1. interstitial Ni atom in hydrogenated amorphous carbon (a-C:H) containing 36 at.% H, average of the lowest-energy sites of the cells: DD-PBE0 on r2SCAN geometries (remark: not checked against measurements; the glass is a bond-switching model; charge or spin leaves the guest in some cells; an electronic state is unsure; inside a band) (2+/1+) double donor level above the valence band -1.00 eV
2. zinc-blende SiGe [F-43m], Ag on Si's site, an ordered alloy, charge -2, spin 1/2, about C1 symmetry, nucleus: Ge with 3 Si at 2.36 to 2.40 Å and 1 Ag at 2.46 Å, 3.93 Å from the atom with the most spin: DFT-HSE06 Voronoi spin population of the atom 0.093 electrons, PAW-sphere s spin population of the atom 0.010 electrons, local p-channel spin population (PAW-sphere projection) 0.045 electrons, d-orbital spin population in the atom's PAW sphere 0.001 electrons
3. surface step Mo(CO)6* → Mo(CO)5* + CO* on molybdenum/silicon-terminated tetragonal MoSi2(110): harmonic transition-state theory on r2SCAN+rVV10//rev-vdW-DF2 (remark: the same calculation in rev-vdW-DF2 missed its lab check on barriers; a pose with a barely broken bond is lower; DFT didn't follow the whole path; the saddle is mainly another motion than the bond's breaking) log10 of the reverse rate constant in s⁻¹ at 300 °C, per site at unit coverages -13.1
4. baddeleyite-type HfO$_{2}$, Ba–Si defect pair ($\mathrm{Ba_{Hf}}$–$\mathrm{Si_{Hf}}$), charge -2, atom: Si with 5 O at 1.65 to 1.89 Å, part of the defect: DFT-r2SCAN Si Bader charge q (ground state) 3.18 e
5. reaction Rh(C2H4)2(Cp)* → Rh(cyclo[CCHCHCHCH])(C2H4)2* + H* on Rh(211) precovered with 7.9 NH per nm², slab cell with a surface area of 1.78 nm²: RPBE//rev-vdW-DF2 (remark: the reactant is unbound in this method, so this means little) intrinsic activation energy of the surface step, from the adsorbed reactant 1.47 eV
6. a parallel bilayer of MoSi2N4 sliding from AbBcBbA BcCaCcB to AbBcBbA CaAbAaC stacking, at -4% biaxial strain, sites lettered from the bottom, anions in capitals: r2SCAN+rVV10 (remark: not checked against measurements) shear domain-wall energy per unit length in the FK model 1.512 eV/nm, tensile DW energy (FK model) 2.640 eV/nm, tensile soliton width (Frenkel-Kontorova model) 14.49 nm
7. Mg$_{3}$CdTe$_{4}$ [P-43m], Si at the Mg position, ordered alloy: DD-RSH-CAM (remark: a charge may not be stable) ZPL energy for electron capture by the +2 charge state 1.75 eV, lattice reorganization energy λ (e⁻ capture, initial q = +2) 0.48 eV, mean energy of the phonons coupled to electron capture by a center of charge +2 20 meV, lower-bound Huang-Rhys factor for capture of an electron by the defect with charge +2 23.7, classical electron capture barrier ΔE$_{b}$ (initial charge +2) 0.84 eV, E$_{em}$ (radiative e⁻ capture, initial charge +2) 1.27 eV
8. free-standing (-111) slab of monoclinic (P21/c) ZrO$_{2}$ with 6 cation layers, unpassivated slab, 1 substitutional Nb at Zr and 1 substitutional N at O per 44 Å² in-plane cell, dopants in the second cation plane from the surface: r2SCAN+rVV10 (remark: not checked against measurements) shortest d(Nb–N) 2.02 Å, average change in bond vectors far from the dopants 0.01 Å
9. a single Ni adatom at a B step (with a triangular microfacet) of Zr(0001): transition-state theory on PBEsol (remark: the same calculation in r2SCAN+rVV10 missed its lab check on barriers; the adatom is metastable, as it's lower once it enters or rearranges the surface; the prefactor is assumed, and may be tenfold off) step-edge exchange rate per path for adatom descent at 25 °C 3e+08 s⁻¹, step-edge exchange rate per path for adatom descent at 100 °C 2e+09 s⁻¹, step-edge exchange rate per path for adatom descent at 250 °C 1.7e+10 s⁻¹, step-edge exchange rate per path for adatom descent at 400 °C 5.5e+10 s⁻¹
10. Si$_{2}$N$_{2}$O on Si(001), Si dangling bond (backed by three Si, a centre of the Pb family) near the interface, 0.8 Å into the Si from interface 1, total charge 0, reaction: Si• + HF → Si-F + H: DFT-r2SCAN (remark: one path at one site in one model; an end point may not be fully relaxed; not checked against measurements) reaction energy referenced to isolated reactants, with the products fully separated 0.49 eV
11. the product complex of the gas-phase ligand exchange TaH2I3 + AlH3 → TaH3I2 + AlH2I, singlet: r2SCAN-D4//ωB97X-D3(BJ) (remark: not checked against measurements) 298 K enthalpy referenced to the isolated reactants -165.5 kJ mol⁻¹
12. amorphous 1:4:1 indium-gallium-zinc oxide, Ga atom (bonded to 5 O; 3.49 Å from the defect) at interstitial H (charge -1; as a hydroxyl; nearest metals Zn at 2.4 Å, Ga at 2.4 Å, Ga at 2.4 Å, Ga at 2.5 Å and Ga at 2.7 Å): LAK on r2SCAN geometries (remark: such values missed their lab check; a learned potential made the glass; metals trap two of the electrons, and in HSE06 such forms are almost never as stable as charge +1; includes a lasting rearrangement of the glass) ⁷¹Ga quadrupolar coupling constant C_Q -10.7 MHz
13. the aqueous cleavage of the Si-C bond of SiF3-CH2Cl (a cluster model of a low-k film, as made or after a plasma) by F⁻, 3 further explicit waters, etchant at 1 mol/L, associative path: ωB97M-V/C-PCM//B3LYP-D4 (remark: this method missed its lab check; the change with temperature is unreliable) decadic logarithm of the Eyring–Polanyi rate per bond in s⁻¹ at 80 °C with etchant at 1 mol dm⁻³ -3.7
14. CuCl$_{2}$(001), reaction Cu* + 2 Cl* + Hacnac(g) → Cu vacancy + CuCl(acnac)(g) + HCl(g) (acnac = 4-iminopent-2-en-2-olate) at a top Cu atom (originally bonded to 4 Cl), 1.67 nm² slab cell: RPBE//r2SCAN+rVV10 (remark: r2SCAN+rVV10 missed its lab check on which materials etch; a lower magnetic state may exist; its electronic state is in doubt) ΔE$_{overall}$ per atom removed 1.07 eV
15. clean NiSi(010) (Pnma setting, b the shortest axis), C atom (bonded to 2 C and N; one of 2 alike) of intact adsorbed benzotriazole, adsorbed at an areal density of 0.89/nm²: RPBE ΔSCF on r2SCAN+rVV10 geometries (remark: not checked against measurements; the thin slab distorts; the surface is metastable, as it has a lower form) core-level C 1s binding-energy shift (relative to C bonded to N and 2 C in gaseous benzotriazole, a mean over 2 such atoms, after adding the adsorbate-free surface's work function) -1.33 eV
16. alpha-Al$_{2}$O$_{3}$, Ir at the Al position, charge -3, spin 1/2, about C1 symmetry, nucleus: O with 4 Al at 1.79 to 2.08 Å, 2.84 Å from the atom with the most spin: DFT-HSE06 (remark: this charge is never the stable one) Fermi contact hyperfine coupling a$_{iso}$ of ¹⁷O -8.37 MHz, ¹⁷O anisotropic hfi parameter (A∥ − a)/2 -2.15 MHz, electric quadrupole interaction constant eQV_zz/h of O-17 2.87 MHz, EFG asymmetry parameter η 0.69, Voronoi spin population of the atom 0.010 electrons, PAW-sphere s spin population of the atom 0.001 electrons
17. wz-AlN:Mg,Hf with 16.7% Mg and 16.7% Hf as percentages of all cation sites, (0001) film, 0% biaxial strain, one Al$_{32}$Mg$_{8}$Hf$_{8}$N$_{48}$ SQS, lowest-barrier unconstrained switching path found, 48 f.u.: r2SCAN+rVV10 (remark: not checked against measurements) polarization switching barrier 64.4 meV per formula unit
18. zincblende AlP, Gd at the Al position: DFT-r2SCAN number of unpaired electrons outside 4f shells in charge state +1 1, number of unpaired electrons outside 4f shells in charge state 0 0.0
19. monoclinic Ga$_{2}$O$_{3}$, Ca–Fe defect pair ($\mathrm{Ca_{Ga}}$–$\mathrm{Fe_{Ga}}$), most favourable atomic arrangement for each defect charge: DFT-r2SCAN (remark: the supercell may bias an open shell's anisotropy; not checked against measurements) minimum principal component of the elastic dipole tensor for q = 0 (positive = expansive) 9.0 eV, intermediate eigenvalue of the elastic dipole tensor in charge state 0 (positive for lattice expansion) 13.3 eV, largest principal value of the elastic dipole tensor in charge state 0 (positive for lattice expansion) 14.4 eV
20. the aqueous cleavage of the Si-O bond of Si(OH)3-OTi(OH)3 (a cluster model of a silicate of Ti) by HF, 3 further explicit waters, etchant at 1 mol/L, associative path: r2SCAN-D4/SMD//B3LYP-D4 (remark: this method missed its lab check; the change with temperature is unreliable; the metal has fewer neighbors than in many solids, so may react far more easily than its film; the metal may hold too few waters; forms with a further bridge, which can be much lower, were left out) decadic logarithm of the Eyring–Polanyi rate per bond in s⁻¹ at 80 °C with etchant at 1 mol dm⁻³ 6.7
21. GaAs (space group F-43m) doped with Ca to 1.4×10²¹ cm⁻³ (6.25% substitution of Ga), without spin-orbit coupling, periodic arrangement of neutral dopant atoms, undoped bulk r2SCAN cell dimensions: DFT-r2SCAN (remark: the same calculation in HSE06 missed its lab check) theoretical carrier-induced bandgap shift at matched hole density (undoped host, uniform neutralising background) 0.012 eV, shift of the absorption edge to higher energy in the dopant-free host with the same number of holes in jellium 0.650 eV, optical effective mass of the undoped host with the same number of holes in a jellium background 0.439 m_0, unscreened plasmon energy of the undoped host at matched hole density in a homogeneous neutralizing background 2.08 eV
22. an O vacancy with 2 Y in place of 2 Hf beside it near the interface of monoclinic HfO2(001) on amorphous SiO2, 0.2 Å into the monoclinic HfO2 from interface 1: HISS (remark: one site in one model; the defect moves or rebonds away from this site; the same calculation in HSE06 missed its lab check) thermodynamic transition level ε(0/-2) referenced to the valence band maximum of monoclinic HfO$_{2}$ 5.96 eV
23. single platinum atom adsorbed on a suspended GaSe monolayer: DFT-HSE06 (remark: the same atoms are lower as another defect; such values missed their lab check) (0/1-) acceptor level above the valence band 2.52 eV, (0/1-) acceptor level below the conduction band 0.33 eV, CTL (0/-1) w.r.t. vacuum -3.79 eV, (1-/2-) double acceptor level above the valence band 2.92 eV, (1-/2-) double acceptor level below the conduction band -0.08 eV, CTL (-1/-2) w.r.t. vacuum -3.39 eV
24. (110)-oriented silicon in which every top surface atom carries one H atom, etch step (*Si)Si(OH)3 + H2O(g) → *SiH + Si(OH)4(g) (H2O breaking the last Si-Si back bond; once the site has reacted with 2 H2O), A$_{cell}$ = 1.25 nm²: r2SCAN+rVV10 (remark: may include the relief of strain in an etched pit) outward surface dipole change per cell from before to after the step, with any gas-phase product removed -0.08 e Å
25. bixbyite In$_{2}$O$_{3}$, Ru at the In position, In site in a shell of 6 O, mean radius 2.18 Å, charge states +2 and +1 with net moments of 3 μB and 2 μB respectively: DFT-r2SCAN (remark: from an extrapolated curve; such barriers missed their lab check, and real ones can be far lower) classical electron-capture energy barrier from the crossing of the configuration-coordinate curves, initial charge +2 0.00 eV
26. SiO$_{2}$ on Si(110), Si dangling bond (backed by three Si, a centre of the Pb family) near the interface, 0.9 Å into the Si from interface 1, total charge 0, reaction: Si• + HCl → Si-Cl + H: DFT-r2SCAN (remark: one path at one site in one model; not checked against measurements) reaction energy referenced to isolated reactants, with the products fully separated 0.72 eV
27. bulk solid phase of MgCl$_{2}$ [R-3m], etch reaction MgCl2(s) + Htfac(g) → MgCl(tfac)(g) + HCl(g) (tfac = trifluoroacetylacetonate): r2SCAN+rVV10 ΔE$_{overall}$ per atom removed 2.05 eV
28. AlAs [F-43m], recoil event initiated on the aluminum sublattice, E$_{recoil}$ = 17.2 eV, single run, T = 0 K, N = 144 atoms, CN = 4 (As), PKA direction [1 1 0.17], 28° off the PKA→As bond vector, impact parameter b = 0.5 Å to Al 4.0 Å ahead: r2SCAN molecular dynamics potential energy increase ΔU with respect to the ideal lattice after 404.48 fs 9.87 eV
29. β-Si$_{3}$N$_{4}$, Al–O defect pair ($\mathrm{Al_{Si}}$–$\mathrm{O_{N}}$), N site in a shell of 3 Si, mean radius 1.73 Å, charge states 0 and -1 with net moments of 0 μB and 1 μB respectively: HSE06 + one-dimensional multiphonon theory (remark: one charge is never the lowest (negative U); one vibration describes it poorly; other routes probably dominate; such values missed their lab check badly, and real capture can be far faster) direct non-radiative multiphonon capture cross-section for holes at 300 K, defect initially in charge state -1 1.2e-23 cm², direct non-radiative multiphonon capture cross-section for holes at 150 K, defect initially in charge state -1 5e-24 cm², direct non-radiative multiphonon capture cross-section for holes at 450 K, defect initially in charge state -1 4.2e-23 cm², direct multiphonon rate coefficient for hole capture at T = 300 K into the defect with initial charge q = -1 1.3e-16 cm³/s, E$_{a}$ of the hole-capture cross-section σ$_{p}$(T) around 300 K (initial charge state q = -1) 0.06 eV
30. Ru/o-ZrO$_{2}$/Ru stack in short circuit ((111)-oriented Pca2_1 film, (0001)-oriented metal), 6 cation planes thick, hcp Ru strained to fit the film, abrupt single-domain model, polarization counted from cubic fluorite, with 1/2 H added for each outermost cation at its top interface, polarized away from the top interface: PBEsol on r2SCAN+rVV10 geometries (remark: not checked against measurements) electron barrier shift ΔΦ$_{e}$ at the upper interface (nonstoichiometric minus stoichiometric) 0.06 eV
31. In-Ga-O in the amorphous phase (In:Ga at. ratio 3:1), In atom (bonded to 4 O at 2.03 to 2.09 Å), pristine structure from quench run 8: DFT-r2SCAN (remark: such values missed their lab check, which had only other elements; a learned potential made the glass) C_Q(¹¹⁵In) 222 MHz, EFG asymmetry parameter η 0.60
32. α-cristobalite SiO2(101) with 4.9 single silanols per nm², etch step (*CH2)2(*O)SiF + H(g) → (*CH2)(*O)SiHF + *CH2• (H• breaking the Si-C back bond, from the Si side; CH2 in place of two of the site's O neighbours), 1.63 nm² cell: ωB97M-V//r2SCAN+rVV10 with a CCSD(T) cluster correction (remark: not checked against measurements) adsorption energy E$_{ads}$ prior to reaction, with negative values for exothermic adsorption 0.02 eV